{"compound": "Sc3SnB", "space_group": "Pm-3m", "system": "r2SCAN structure", "method": "LAK", "ballistic conductance per area (across the (001) plane) [×10¹⁵ S/m²]": 0.126, "ballistic conductance per area (across the (110) plane) [×10¹⁵ S/m²]": 0.124, "ballistic conductance per area (across the (111) plane) [×10¹⁵ S/m²]": 0.129}
{"compound": "AlLu2Si2", "space_group": "Immm, no. 71", "system": "r2SCAN-optimized geometry with lattice parameters a < b < c", "method": "LAK", "ballistic conductance per area (across the (001) plane) [×10¹⁵ S/m²]": 0.331, "ballistic conductance per area (across the (100) plane) [×10¹⁵ S/m²]": 0.429, "ballistic conductance per area (across the (010) plane) [×10¹⁵ S/m²]": 0.664, "ballistic conductance per area (across the (110) plane) [×10¹⁵ S/m²]": 0.529, "ballistic conductance per area (across the (101) plane) [×10¹⁵ S/m²]": 0.422, "ballistic conductance per area (across the (011) plane) [×10¹⁵ S/m²]": 0.595}
{"compound": "B20 GaPt", "system": "DFT-r2SCAN optimised crystal structure", "method": "r2SCAN meta-GGA", "ballistic conductance per area (across the (001) plane) [×10¹⁵ S/m²]": 0.287, "ballistic conductance per area (across the (110) plane) [×10¹⁵ S/m²]": 0.285, "ballistic conductance per area (across the (111) plane) [×10¹⁵ S/m²]": 0.290}
{"compound": "SnPd2Li", "space_group": "Fm-3m, no. 225", "system": "DFT-r2SCAN optimised crystal structure", "method": "r2SCAN + SOC", "remark": "the lattice has imaginary phonons at 295 K in one or more functionals", "ballistic conductance per area (across the (001) plane) [×10¹⁵ S/m²]": 0.905, "ballistic conductance per area (across the (110) plane) [×10¹⁵ S/m²]": 0.897, "ballistic conductance per area (across the (111) plane) [×10¹⁵ S/m²]": 0.915}
{"compound": "ε-HfH2", "space_group": "I4/mmm", "system": "r2SCAN structure", "method": "r2SCAN meta-GGA", "ballistic conductance per area (across the (001) plane) [×10¹⁵ S/m²]": 0.406, "ballistic conductance per area (across the (100) plane) [×10¹⁵ S/m²]": 0.403, "ballistic conductance per area (across the (110) plane) [×10¹⁵ S/m²]": 0.385, "ballistic conductance per area (across the (101) plane) [×10¹⁵ S/m²]": 0.404, "ballistic conductance per area (across the (111) plane) [×10¹⁵ S/m²]": 0.399}
{"compound": "Hf3Si2", "space_group": "P4/mbm", "system": "r2SCAN structure", "method": "r2SCAN meta-GGA", "ballistic conductance per area (across the (001) plane) [×10¹⁵ S/m²]": 0.589, "ballistic conductance per area (across the (100) plane) [×10¹⁵ S/m²]": 0.467, "ballistic conductance per area (across the (110) plane) [×10¹⁵ S/m²]": 0.451, "ballistic conductance per area (across the (101) plane) [×10¹⁵ S/m²]": 0.564, "ballistic conductance per area (across the (111) plane) [×10¹⁵ S/m²]": 0.550}
{"compound": "Sn6Ru3Ba", "space_group": "Cmcm, no. 63", "system": "r²SCAN geometry, c < a < b setting", "method": "r2SCAN meta-GGA", "ballistic conductance per area (across the (001) plane) [×10¹⁵ S/m²]": 0.308, "ballistic conductance per area (across the (100) plane) [×10¹⁵ S/m²]": 0.186, "ballistic conductance per area (across the (010) plane) [×10¹⁵ S/m²]": 0.0554, "ballistic conductance per area (across the (110) plane) [×10¹⁵ S/m²]": 0.179, "ballistic conductance per area (across the (101) plane) [×10¹⁵ S/m²]": 0.290, "ballistic conductance per area (across the (011) plane) [×10¹⁵ S/m²]": 0.303}
{"compound": "NiAs-type PtSb", "space_group": "P63/mmc", "system": "r2SCAN structure", "method": "HSE06 hybrid DFT", "ballistic conductance per area (across the (0001) plane) [×10¹⁵ S/m²]": 0.704, "ballistic conductance per area (across the (10-10) plane) [×10¹⁵ S/m²]": 0.675, "ballistic conductance per area (across the (11-20) plane) [×10¹⁵ S/m²]": 0.685, "ballistic conductance per area (across the (10-11) plane) [×10¹⁵ S/m²]": 0.671}
{"compound": "Heusler AlHfNi2", "space_group": "Fm-3m, no. 225", "method": "HSE06 hybrid DFT", "remark": "not checked against measurements; this method has a lower state, which isn't used", "ballistic conductance per area (across the (001) plane) [×10¹⁵ S/m²]": 0.659, "ballistic conductance per area (across the (110) plane) [×10¹⁵ S/m²]": 0.749, "ballistic conductance per area (across the (111) plane) [×10¹⁵ S/m²]": 0.805, "ballistic conductance per area (mean over all planes) [×10¹⁵ S/m²]": 0.747}
{"compound": "Ta", "space_group": "Im-3m", "method": "r2SCAN + SOC", "remark": "not checked against measurements", "ballistic conductance per area (across the (001) plane) [×10¹⁵ S/m²]": 1.76, "ballistic conductance per area (across the (110) plane) [×10¹⁵ S/m²]": 1.70, "ballistic conductance per area (across the (111) plane) [×10¹⁵ S/m²]": 1.70, "ballistic conductance per area (mean over all planes) [×10¹⁵ S/m²]": 1.72}
{"compound": "Au3K2", "space_group": "Immm, no. 71", "system": "r2SCAN-optimized geometry with lattice parameters a < b < c", "method": "GGA-PBEsol", "ballistic conductance per area (across the (111) plane) [×10¹⁵ S/m²]": 0.330}
{"compound": "B19 IrMo", "space_group": "Pmma, no. 51", "method": "LAK", "remark": "not checked against measurements", "ballistic conductance per area (across the (111) plane) [×10¹⁵ S/m²]": 1.12, "ballistic conductance per area (mean over all planes) [×10¹⁵ S/m²]": 1.08}
{"compound": "Al3Zr2", "space_group": "Fdd2, no. 43", "system": "r²SCAN geometry, c < a < b setting", "method": "GGA-PBEsol", "ballistic conductance per area (across the (001) plane) [×10¹⁵ S/m²]": 0.479, "ballistic conductance per area (across the (100) plane) [×10¹⁵ S/m²]": 0.355, "ballistic conductance per area (across the (010) plane) [×10¹⁵ S/m²]": 0.295, "ballistic conductance per area (across the (110) plane) [×10¹⁵ S/m²]": 0.332, "ballistic conductance per area (across the (101) plane) [×10¹⁵ S/m²]": 0.441, "ballistic conductance per area (across the (011) plane) [×10¹⁵ S/m²]": 0.456}
{"compound": "Pt2Si", "space_group": "I4/mmm", "system": "r2SCAN structure", "method": "r2SCAN + SOC", "ballistic conductance per area (across the (001) plane) [×10¹⁵ S/m²]": 0.916, "ballistic conductance per area (across the (100) plane) [×10¹⁵ S/m²]": 0.477, "ballistic conductance per area (across the (110) plane) [×10¹⁵ S/m²]": 0.514, "ballistic conductance per area (across the (101) plane) [×10¹⁵ S/m²]": 0.659, "ballistic conductance per area (across the (111) plane) [×10¹⁵ S/m²]": 0.595}
{"compound": "RhNbSi", "space_group": "Pnma, no. 62", "system": "at the r2SCAN equilibrium geometry, lattice constants ordered b < a < c", "method": "r2SCAN meta-GGA", "ballistic conductance per area (across the (111) plane) [×10¹⁵ S/m²]": 0.157}
{"compound": "SrCu2Ga", "space_group": "R-3m", "system": "r2SCAN structure", "method": "r2SCAN + SOC", "ballistic conductance per area (across the (0001) plane) [×10¹⁵ S/m²]": 0.234, "ballistic conductance per area (across the (10-10) plane) [×10¹⁵ S/m²]": 0.738, "ballistic conductance per area (across the (11-20) plane) [×10¹⁵ S/m²]": 0.725, "ballistic conductance per area (across the (10-11) plane) [×10¹⁵ S/m²]": 0.721}
{"compound": "gamma-Ni3Mo", "system": "cell chosen so that a < b", "method": "GGA-PBEsol", "remark": "not checked against measurements", "ballistic conductance per area (across the (111) plane) [×10¹⁵ S/m²]": 0.700, "ballistic conductance per area (mean over all planes) [×10¹⁵ S/m²]": 0.735}
{"compound": "Zn4Pd4La3", "space_group": "Immm, no. 71", "system": "r2SCAN-optimized geometry with lattice parameters a < b < c", "method": "LAK", "ballistic conductance per area (across the (111) plane) [×10¹⁵ S/m²]": 0.483}
{"compound": "Os3MgB4", "space_group": "Cmcm, no. 63", "system": "relaxed using the r2SCAN functional, a the shortest axis and b the longest", "method": "r2SCAN + SOC", "ballistic conductance per area (across the (001) plane) [×10¹⁵ S/m²]": 0.549, "ballistic conductance per area (across the (100) plane) [×10¹⁵ S/m²]": 0.438, "ballistic conductance per area (across the (010) plane) [×10¹⁵ S/m²]": 0.196, "ballistic conductance per area (across the (110) plane) [×10¹⁵ S/m²]": 0.427, "ballistic conductance per area (across the (101) plane) [×10¹⁵ S/m²]": 0.449, "ballistic conductance per area (across the (011) plane) [×10¹⁵ S/m²]": 0.457}
{"compound": "BePd2", "space_group": "I4/mmm, no. 139", "method": "GGA-PBEsol", "remark": "not checked against measurements", "ballistic conductance per area (across the (001) plane) [×10¹⁵ S/m²]": 0.766, "ballistic conductance per area (across the (100) plane) [×10¹⁵ S/m²]": 0.902, "ballistic conductance per area (across the (110) plane) [×10¹⁵ S/m²]": 0.908, "ballistic conductance per area (across the (101) plane) [×10¹⁵ S/m²]": 0.876, "ballistic conductance per area (across the (111) plane) [×10¹⁵ S/m²]": 0.909, "ballistic conductance per area (mean over all planes) [×10¹⁵ S/m²]": 0.867}
{"compound": "D022-Ga3Ti", "space_group": "I4/mmm, no. 139", "system": "DFT-r2SCAN optimised crystal structure", "method": "HSE06 hybrid DFT", "ballistic conductance per area (across the (001) plane) [×10¹⁵ S/m²]": 0.491, "ballistic conductance per area (across the (100) plane) [×10¹⁵ S/m²]": 0.540, "ballistic conductance per area (across the (110) plane) [×10¹⁵ S/m²]": 0.498, "ballistic conductance per area (across the (101) plane) [×10¹⁵ S/m²]": 0.543, "ballistic conductance per area (across the (111) plane) [×10¹⁵ S/m²]": 0.502}
{"compound": "half-Heusler PdMgSb", "method": "r2SCAN meta-GGA", "remark": "not checked against measurements", "ballistic conductance per area (across the (001) plane) [×10¹⁵ S/m²]": 0.653, "ballistic conductance per area (across the (110) plane) [×10¹⁵ S/m²]": 0.640, "ballistic conductance per area (across the (111) plane) [×10¹⁵ S/m²]": 0.674, "ballistic conductance per area (mean over all planes) [×10¹⁵ S/m²]": 0.657}
{"compound": "PtLa", "space_group": "Cmcm, no. 63", "system": "relaxed using the r2SCAN functional, a the shortest axis and b the longest", "method": "GGA-PBEsol", "ballistic conductance per area (across the (111) plane) [×10¹⁵ S/m²]": 0.710}
{"compound": "Ir4Ca3Ge4", "space_group": "I-43m, no. 217", "system": "DFT-r2SCAN optimised crystal structure", "method": "GGA-PBEsol", "ballistic conductance per area (across the (001) plane) [×10¹⁵ S/m²]": 0.249, "ballistic conductance per area (across the (110) plane) [×10¹⁵ S/m²]": 0.250, "ballistic conductance per area (across the (111) plane) [×10¹⁵ S/m²]": 0.252}